Simulation summary

We ran r2SCAN+rVV10 on Pca2₁ Hf0.5Zr0.5O2 with an uncompensated oxygen-vacancy concentration of 4.69% of the O sublattice (0 GPa, Hf16Zr16O61 quasirandom supercell, single configuration) and found that its ρ is 8.250 g/cc and its effective polar vibrational mode frequency is 317 cm^-1.
When Hf0.5Zr0.5O2:Ba (Pca2₁, 3.12% cation-site substitution, 1.56% of O sites vacant for charge balance) ((111)-oriented film at -3% biaxial strain, single Zr16Hf15BaO63 special quasirandom structure) is calculated with r2SCAN+rVV10, the ρ is 8.407 g/cc and the effective polar vibrational mode frequency is 317 cm^-1.
We ran r2SCAN+rVV10 on monoclinic P21/c Hf0.5Zr0.5O2 with 6.25% cation-site Er doping and 1.56% of O sites vacant for charge compensation (lattice-matched to the polar phase's (001) plane under 0% biaxial strain, own minimum-energy orientation, cation disorder from a single Hf15Zr15Er2O63 SQS) and found that its ρ is 8.036 g/cc and its effective polar vibrational mode frequency is 347 cm^-1.
We ran r2SCAN+rVV10 on tetragonal (P42/nmc) Hf0.5Zr0.5O2 doped with Ge on 6.25% of the cation sites, plus uncompensated vacancies on 1.56% of the O sites (0 GPa, Hf15Zr15Ge2O63 quasirandom supercell, single configuration) (remark: the tetragonal cell is distorted, and is tetragonal only on average) and found that its ρ is 8.102 g/cc and its effective polar vibrational mode frequency is 213 cm^-1.
When wurtzite Al0.67Sc0.33N in which Ti replaces 8.33% of the cations and C replaces 8.33% of the anions (0 GPa, Al28Sc16Ti4C4N44 quasirandom supercell, single configuration) is calculated with r2SCAN+rVV10, the ρ is 3.448 g/cc, the effective polar phonon frequency perpendicular to c is 606 cm^-1 and the effective polar phonon frequency along c is 461 cm^-1.
We ran PBEsol on nitrogen atoms inserted at random interstitial positions in Al3Sc (scandium trialuminide) [Pm-3m, no. 221] (N_defects/N_sites = 2.9/100) and found that its mass density is 3.10 g/cc and its volume change relative to the perfect crystal with the same number of lattice sites (uncertainty at least 0.5 percentage points) is 0.6 %.
We ran r2SCAN+rVV10 on tetragonal (P42/nmc) Hf0.5Zr0.5O2 with Ti on 12.5% of the cation sites (clamped to the polar phase's (001) plane at +2% biaxial strain, in its own lowest orientation, one quasi-random Hf14Zr14Ti4O64 cell) (remark: the tetragonal cell is distorted, and is tetragonal only on average) and found that its ρ is 7.614 g/cc and its effective polar vibrational mode frequency is 240 cm^-1.
When monoclinic P21/c HfO2 with 9.38% cation-site Pb doping and 4.69% of O sites vacant for charge compensation (0 GPa, Hf29Pb3O61 quasirandom supercell, single configuration) is calculated with r2SCAN+rVV10, the ρ is 10.197 g/cc and the effective polar vibrational mode frequency is 320 cm^-1.